Ca3PClI2 (P4/mmm) / DFT (PBEsol) (remark: doubtful) / ⟨ε_∞⟩ 5.736 / directionally averaged long-wavelength refractive index 2.395
SrGa2O4 (Fd-3m) / DFT (PBEsol) / ⟨ε_∞⟩ 4.169 / directionally averaged long-wavelength refractive index 2.042 / Δn (n_e − n_o) 0.000
SnGe2Si3N8 (Cc) / r2SCAN meta-GGA / ⟨ε_∞⟩ 4.513 / directionally averaged long-wavelength refractive index 2.124
Sr2SO5 (C2) / DFT (PBEsol) / ⟨ε_∞⟩ 3.577 / directionally averaged long-wavelength refractive index 1.891
CsRbCaCl4 (I4mm) / GAM / ⟨ε_∞⟩ 2.454 / directionally averaged long-wavelength refractive index 1.566 / Δn (n_e − n_o) 0.002
Rb2SnBrCl5 (I4mm) / DFT (PBEsol) / ⟨ε_∞⟩ 3.061 / directionally averaged long-wavelength refractive index 1.750
Cu3VSTe3 (R3m) / DFT (PBEsol) (remark: doubtful) / ⟨ε_∞⟩ 11.33 / directionally averaged long-wavelength refractive index 3.366
La2YLu3O9 (P3m1) / r2SCAN+D3(BJ) / ⟨ε_∞⟩ 4.325 / directionally averaged long-wavelength refractive index 2.080
Ti4Rh4As3P (P-43m) / DFT (PBEsol) (remark: doubtful) / ⟨ε_∞⟩ 18.34 / directionally averaged long-wavelength refractive index 4.282
NaAg3ZrSeS3 (R3m) / GAM / ⟨ε_∞⟩ 4.543 / directionally averaged long-wavelength refractive index 2.131
Mg2Cd2SeTe3 (Amm2) / EV93 / ⟨ε_∞⟩ 5.890 / directionally averaged long-wavelength refractive index 2.427
TeAsCl (P63mc) / DFT-LDA (remark: doubtful) / ⟨ε_∞⟩ 12.07 / directionally averaged long-wavelength refractive index 3.474
KRb3CdP2 (R3m) / DFT (PBEsol) (remark: doubtful) / ⟨ε_∞⟩ 5.059 / directionally averaged long-wavelength refractive index 2.249
YScCSe (R3m) / EV93 (remark: doubtful) / ⟨ε_∞⟩ 14.56 / directionally averaged long-wavelength refractive index 3.816
Ca2WO5 (C2) / DFT (PBEsol) / ⟨ε_∞⟩ 3.754 / directionally averaged long-wavelength refractive index 1.937
Cs2HfBrCl4I (I4mm) / DFT (PBEsol) / ⟨ε_∞⟩ 3.286 / directionally averaged long-wavelength refractive index 1.813 / Δn (n_e − n_o) 0.057
Al2SiGeO6 (P31m) / DFT (PBEsol) / ⟨ε_∞⟩ 3.316 / directionally averaged long-wavelength refractive index 1.821 / Δn (n_e − n_o) 0.056
HfZr2TiO8 (Imm2) / DFT (PBEsol) / ⟨ε_∞⟩ 5.650 / directionally averaged long-wavelength refractive index 2.377
YAgSnPbS4 (P2/m) / DFT (PBEsol) (remark: doubtful) / ⟨ε_∞⟩ 12.55 / directionally averaged long-wavelength refractive index 3.543
Sb2Si2O7 (C2/m) / DFT (PBEsol) (remark: doubtful: it relaxed to a cell whose proportions differ from the given one's by over 8%) / ⟨ε_∞⟩ 4.440 / directionally averaged long-wavelength refractive index 2.107
HfNiGe (F-43m) / DFT-LDA (remark: doubtful) / ⟨ε_∞⟩ 20.06 / directionally averaged long-wavelength refractive index 4.479
La5Lu3Si8O28 (P1) / SG4 / ⟨ε_∞⟩ 3.590 / directionally averaged long-wavelength refractive index 1.895
SrPtTeO6 (P312) / DFT-LDA / ⟨ε_∞⟩ 4.345 / directionally averaged long-wavelength refractive index 2.084 / Δn (n_e − n_o) -0.418
K4Li2AlGaP4 (I222) / DFT (PBEsol) / ⟨ε_∞⟩ 6.356 / directionally averaged long-wavelength refractive index 2.521
CuAgB2S4 (I-4) / DFT (PBEsol) / ⟨ε_∞⟩ 8.368 / directionally averaged long-wavelength refractive index 2.893
ZnAlAsS (R3m) / N12 / ⟨ε_∞⟩ 7.261 / directionally averaged long-wavelength refractive index 2.695
K2TeI2Br2 (Fmmm) / DFT (PBEsol) / ⟨ε_∞⟩ 4.561 / directionally averaged long-wavelength refractive index 2.136
CsK2Li3Se3O12 (Imm2) / r2SCAN+D3(BJ)-ATM / ⟨ε_∞⟩ 2.224 / directionally averaged long-wavelength refractive index 1.491
CaGaBSnO6 (R3) / r2SCAN meta-GGA / ⟨ε_∞⟩ 3.375 / directionally averaged long-wavelength refractive index 1.837 / Δn (n_e − n_o) -0.139
Cs2CaZn2Se2S2 (C2/m) / DFT (PBEsol) / ⟨ε_∞⟩ 5.072 / directionally averaged long-wavelength refractive index 2.252
Ca2ZnO3 (Cmc21) / EV93 / ⟨ε_∞⟩ 3.445 / directionally averaged long-wavelength refractive index 1.856
GaAl2As2Sb (Imm2) / DFT (PBEsol) (remark: doubtful) / ⟨ε_∞⟩ 11.98 / directionally averaged long-wavelength refractive index 3.461